Calculated properties

Q: What does r²SCAN+SOC give for a Ta(Ti) center (3-fold site) in Ti8SiC3 (R-3m, no. 166) (substituted fraction x = 1/16)?
A: The substitution energy is 0.40 eV.

Task: estimate the r²SCAN+rVV10 result for the (110) surface of Ir3InAl2 (P4/mmm) (8.4 Å film).
Answer: vacuum work function 5.03 eV

Q: What does PBE0 give for a Cl(Se) center (site 2 of 2) in Se2S (P2_1, no. 4) (substituted fraction x = 1/24) (remark: doubtful)?
A: The calculated widest DOS gap near the Fermi level E_F is 1.650 eV.

Task: estimate the WC result for an Au(Pt) center (4-fold site) in Ca2Pt3PdAl4 (P-4m2, no. 115) (substituted fraction x = 1/12) (remark: doubtful: it includes the strain energy of another functional's geometry).
Answer: substitution energy 0.89 eV

Q: What does DFT (r2SCAN) give for a (100) slab of ZrCoSi (P4/nmm, no. 129) (d_slab = 16.7 Å)?
A: The electronic density of states near the Fermi level (within about 0.2 eV) is 0.690 states/eV per atom.

Task: estimate the hybrid DFT (HSE06) result for a (11-20) slab of Ge6SiC (R3m, no. 160) (d_slab = 9.5 Å).
Answer: calculated VBM–CBM gap 0.31 eV

Q: What does TASK give for the (11-20) surface of Ca2SnTe3 (P-3m1) (6.7 Å film)?
A: The IP is 3.77 eV.

Q: What does hybrid DFT (HSE06) give for Ni2ZrGe2 (I4/mmm, no. 139)?
A: The electronic density of states near the Fermi level (within about 0.2 eV) is 0.373 states/eV per atom.